HSE06 on r²SCAN geometries run on low-density amorphous InGaZnO4 (5.53 g/cm³), Ga atom (bonded to 4 O at 1.81 to 1.88 Å) (the higher in coupling of 2 such), melt-quench model no. 8, without defects (remark: such values missed their lab check; a learned potential made the glass) finished: C_Q (e²qQ/h) of ⁷¹Ga = 19.6 MHz
HSE06 on r²SCAN+rVV10 geometries run on wurtzite AlN with B on 8.33% of the cation sites, with the dopants filling adjacent basal planes in turn, stress-free, Al44B4N48 cell, uniform polarization reversal through the layered hexagonal structure (remark: not checked against measurements) finished: polarisation switching barrier = 287.1 meV per formula unit
PBEsol run on β-Ga2O3 (space group C2/m), Be migration by the vacancy mechanism, path: the lowest for long-range travel along one line, on Ga's site, paired with a vacancy of Ga, charge -4 (remark: the pair may not be bound; a rival form or path lies close; not checked against measurements) finished: lowest principal value of the migration dipole tensor, P_saddle − ⟨P_ground⟩ with the ground state averaged over its orientations (positive when it dilates the lattice) = -3.6 eV, intermediate principal value of the saddle-point elastic dipole tensor relative to the orientation-averaged ground state (positive = expansive) = 1.9 eV, max. principal value of the migration dipole tensor, transition state minus orientational average of the ground state (> 0 for expansion) = 8.8 eV
r²SCAN with a full core hole run on amorphous indium-gallium oxide (1:1 In:Ga), O atom (neighbours Ga at 1.88 Å (which has 3 O), In at 2.12 Å (6 O), In at 2.17 Å (6 O); 3.1 Å from the defect) at an O vacancy (charge 0; the missing O was bonded to 1 In and 2 Ga; nearest metals Ga at 1.5 Å, Ga at 1.6 Å, In at 2.3 Å, In at 3.5 Å and Ga at 3.6 Å) (remark: such values missed their lab check; a learned potential made the glass; includes a lasting rearrangement of the glass) finished: O K-edge XAS onset shift vs. the same atom in the defect-free structure = -0.25 eV, ΔE_centroid (O K-edge XAS, relative to the same atom without the defect) = 0.08 eV
PBEsol run on (0001) surface of GaN with three quarters of the outermost gallium atoms bonded to OH and the remainder to H2O, band of the Ga-O stretch of OH2 bonded to Ga (mixed with the torsion of OH bonded to Ga; 3 modes per cell), 1.0 nm² supercell (remark: the slab has an unscreened polarization field) finished: intensity-weighted ⟨ν̃_harm⟩ = 490 cm⁻¹
transition-state theory with Eckart tunneling on ωB97M-V//ωB97X-D3(BJ) run on gas-phase ligand exchange Rh(hfac)(CO)2 + AlH3 → RhH(CO)2 + AlH2(hfac), hfac: hexafluoroacetylacetonate (remark: not checked against measurements; in ωB97M-V at 300 °C it's limited by collisions, so only an upper bound; overstated, as the saddle lies below the reactants; the pair may be trapped as a complex) finished: high-pressure-limit log₁₀(reaction efficiency per collision) at 100 °C = 0.0, high-pressure-limit log₁₀(reaction efficiency per collision) at 200 °C = 0.0, high-pressure-limit log₁₀(reaction efficiency per collision) at 300 °C = 0.0, high-pressure-limit log₁₀(reaction efficiency per collision) at 400 °C = 0.0
r2SCAN run on Mo (space group Im-3m), under a constant hydrostatic tension of 2 GPa, in tension along [100], other stresses relaxed, stress and strain counted from the hydrostatic state finished: smallest Christoffel matrix eigenvalue ρv² over all directions at 12.5% tensile strain = 11.1 GPa
DD-r²SCAN run on wurtzite ZnO (space group P63mc), N on O's site next to interstitial H, in its lowest form at each charge (remark: not checked against measurements) finished: ΔV_rel (q = +1, EF = EV) = 8.9 Å^3, ΔV_rel (q = +1, EF = EC) = 11.4 Å^3, rate of change of the formation energy with equibiaxial tensile strain in (001), charge +1, Fermi level at the top of the valence band = -111 meV/%, strain derivative of the defect formation energy for uniaxial stress along [100] (tensile strain positive), charge state +1, EF at the VBM, minimum over defect orientations = -44 meV/%, max ∂E_form/∂ε for [100] uniaxial stress, tension positive, maximum taken over orientations, charge state q = +1, εF = VBM = -24 meV/%
ωB97X-D3(BJ) run on activated complex in the gas-phase protolytic reaction between SiBr4 and CH3OH that yields SiBr3OCH3 and HBr, singlet PES finished: length of the Si-Br bond being cleaved = 2.78 angstrom, breaking-bond Si-Br MBO = 0.50, length of the H-O bond being cleaved = 1.07 angstrom, breaking-bond H-O MBO = 0.63, r(Si–O) for the bond being formed = 1.76 angstrom, Mayer bond order of the forming Si-O bond = 0.87
harmonic transition-state theory on RPBE//rev-vdW-DF2 run on reaction Ru(chd)(CO)* → Ru(CO)* + chd* on Ru(10-15), chd: 1,3-cyclohexadiene finished: log₁₀ of the forward rate constant kf (s⁻¹) at 200 °C = 7.7, log₁₀ of the forward rate constant kf (s⁻¹) at 300 °C = 8.8, log₁₀ of the forward rate constant kf (s⁻¹) at 400 °C = 9.6, log10(k_rev/s⁻¹) at 300 °C, per site at unit coverages = 3.9
LDA run on WS2 (4 layers, AbA/BaB/AcA/CaC polytype), stacking listed bottom to top, anions in uppercase (remark: not checked against measurements) finished: average electrostatic potential at the atoms of layer 2 relative to those of layer 1 (layers numbered from the bottom) = 12.2 mV, average electrostatic potential at the atoms of layer 3 relative to those of layer 2 (layers numbered from the bottom) = -77.8 mV, average electrostatic potential at the atoms of layer 4 relative to those of layer 3 (layers numbered from the bottom) = -13.0 mV
PBE0-D3(BJ) run on gaseous Zr(NMe2)4(NHMe2) finished: permanent dipole moment = 3.58 D, E(HOMO) = -5.07 eV, calculated E_LUMO − E_HOMO = 4.66 eV, ZPE correction to the electronic energy = 1101.3 kJ mol⁻¹, standard-state entropy at 298 K = 707 J/(mol K), harmonic wavenumber of the most intense infrared absorption = 2946 cm⁻¹
B2GP-PLYP-D3(BJ)//ωB97X-D3(BJ) run on gas-phase dissociative ionization e⁻ + SiCpMe2 → SiMe2⁺ + Cp + 2 e⁻ (remark: not checked against measurements) finished: 0 K thermochemical limit for the reaction = 9.74 eV
r2SCAN run on a Si dangling bond (backed by two Ge and one Si) near the interface of HfO2/SiO2 on Si0.75Ge0.25(001) strained to Si, 0.6 Å into the Si0.75Ge0.25 from interface 4, the lower (001) face of Si0.75Ge0.25 against SiO2, total charge 0, reaction: Si-H + H′2 → Si-H′ + HH′ (remark: one path at one site in one model; the same calculation in HSE06 missed its lab check) finished: forward reaction barrier = 2.74 eV, reverse reaction barrier = 2.74 eV, reaction energy (negative = exothermic) = 0.00 eV
binary-encounter-Bethe (BEB) theory on Hartree-Fock orbitals with an ωB97M-V threshold run on gaseous SiCpH2, name: (cyclopentadienyl)dihydridosilicon (remark: not checked against measurements) finished: total cross section for ionization by electron impact at 50 eV = 14.5 Å², total cross section for ionization by electron impact at 70 eV = 15.0 Å², total cross section for ionization by electron impact at 100 eV = 14.4 Å², total cross section for ionization by electron impact at 200 eV = 11.1 Å², total cross section for ionization by electron impact at 500 eV = 6.39 Å², total cross section for ionization by electron impact at 1000 eV = 3.84 Å²
PBE0-D3(BJ)//ωB97X-D3(BJ) run on gas-phase dissociative electron attachment e⁻ + SeH(NEtMe) → Se(NEtMe) + H⁻ (remark: not checked against measurements) finished: 0 K thermochemical limit for the reaction = 2.03 eV
ωB97M-V//ωB97X-D3(BJ) run on gaseous InH2(NiPr2), name: (diisopropylamido)dihydridoindium finished: In 5p AO contribution to the excess-electron MO (optimized anion) = 57 %, In 5s AO contribution to the excess-electron MO (optimized anion) = 16 %, H 1s AO contribution to the excess-electron MO (optimized anion) = 10 %, N 2p AO contribution to the excess-electron MO (optimized anion) = 10 %, contribution from outside the free atoms' occupied shells to the extra electron's orbital in the optimised anion = 4 %, RMS radius of the excess-electron orbital in the relaxed anion = 2.2 angstrom
DLPNO-CCSD(T)/CBS//B3LYP-D4 plus ωB97M-V/SMD solvation run on breaking of the Si-O bond in a cluster model of SiO2, Si(OSiH3)(OH)F-OSiH3, on reaction with HF in the aqueous phase, plus 3 explicit H2O, etchant conc. 1 M, proceeding associatively (remark: this method missed its lab check) finished: ΔG(separated reactants → reactant complex) at 25 °C = 27.5 kJ mol⁻¹, ΔG‡(TS1) relative to separated reactants (Si–F formation + 2 H transfers, 25 °C) = 57.7 kJ mol⁻¹, relative Gibbs energy of intermediate 1 (adduct, 25 °C, separated reactants = 0) = 35.7 kJ mol⁻¹, G_rel of the 2nd TS (H transfer, 25 °C, reference: reactants at infinite separation) = 45.3 kJ mol⁻¹, relative free energy at 25 °C of the adduct formed as the second intermediate, with the sum of the isolated reactants set to zero = 42.7 kJ mol⁻¹, free energy of the third transition state (Si-O bond breaking) with respect to the isolated reactants at 25 °C = 46.2 kJ mol⁻¹
RPBE on r²SCAN geometries run on HfN (space group Fm-3m, cubic), vacancy-assisted Na migration, Hf-site substitutional–vacancy pair, vacancy also on the Hf site (remark: not checked against measurements; activation energies built on it missed their lab check) finished: migration energy for three-dimensional diffusion = 3.91 eV, peak energy of the highest impurity–vacancy exchange step, measured from the most strongly bound impurity–vacancy pair = 2.33 eV
r²SCAN+rVV10 run on W_Hf at the 180° domain wall on (100) in polar orthorhombic Hf0.5Zr0.5O2 (space group Pca2_1), with the tetragonal pattern reversed and the polar layers in register, cations ordered in planes that alternate along c, charge +2, defect at (0, 0, 0) of the non-polar parent's cell, one defect per 51 Å² of wall, wall moving with oxygen crossing the cation plane (remark: not checked against measurements; uncorrected for its images' field, which can attract the wall) finished: migration barrier for the domain-wall step through the defect, easier direction = 0.219 eV, barrier to the wall stepping through the defect in the less favourable direction = 0.310 eV, overall energy barrier for the domain wall to pass the defect, easier direction = 0.281 eV, overall energy barrier for the domain wall to pass the defect, harder direction = 0.310 eV
PBEsol run on AlN (space group P63mc), ordered alloy with Be on 1 of 8 Al sites, wurtzite structure, neutral Al7BeN8 cell of symmetry P3m1, in tension along [0001], other stresses relaxed finished: Cauchy stress at 1% tensile strain = 1.85 GPa, Cauchy stress at 2.5% tensile strain = 4.85 GPa, Cauchy stress at 5% tensile strain = 11.2 GPa, Cauchy stress at 7.5% tensile strain = 19.3 GPa, Cauchy stress at 10% tensile strain = 27.0 GPa, Cauchy stress at 11.2% tensile strain = 30.1 GPa
r²SCAN+rVV10 run on HfO2 (amorphous), reaction Hf-O + H2O → Hf-OH + H-O of one molecule with one Hf-O bond, molecular precursor state for attack at Hf bonded to 6 O, leaving O bonded to 3 Hf at 106° and 147° to the target bond, a single 2.08 Å bond selected for low TS energy (remark: a learned potential made the glass; other bonds change too) finished: internuclear distance r between the attacked hafnium and the leaving oxygen = 2.08 angstrom, d(Hf–O) between the attacked atom and the O from the molecule = 2.33 angstrom, d(O_molecule–H_transferred) = 0.97 angstrom, interatomic distance between the departing O and the migrating H = 2.39 angstrom
ωB97M-V/SMD//B3LYP-D4 run on rupture of the Si–N bond of SiF3-NHSiH3 (a molecular model of silicon nitride) by the HF2⁻ anion together with the NH4⁺ cation in water, 3 more waters included explicitly, 1 mol dm⁻³ etchant with its components already associated, proceeds associatively (remark: this method missed its lab check) finished: free energy of the product complex with respect to the isolated reactants at 25 °C = -76.7 kJ mol⁻¹
optB88-vdW//rev-vdW-DF2 run on loss of a C atom from CH2C* to the Si-terminated Mo3Si(110) surface, leaving CH2* + C* (remark: not checked against measurements) finished: reaction energy with each species adsorbed separately = 1.16 eV